Simulation summary

MgLiSCl in Pmc2₁, orthorhombic / r2SCAN / volume 21.9 Å³ per atom
CaZnS₄C₄N₄ in P1̄, triclinic / r2SCAN / electronic permittivity 3.16 / lowest optical vibration at Γ -13 cm⁻¹ / highest vibration at Γ, with the longitudinal shift 2208 cm⁻¹
KNO in P2₁/m, monoclinic / r2SCAN / volume 16.6 Å³ per atom
KMg2Zn2As3 in P-4m2 / r2SCAN / volume 23.4 Å³ per atom